First-principles data

compound & case & method & average electron effective mass [m0] \\
\hline
ilmenite-type magnesium metagermanate & uniaxial strain ∥ [1-100]: -1.5%, transverse dimensions constant & DFT (PBEsol) & 0.34 \\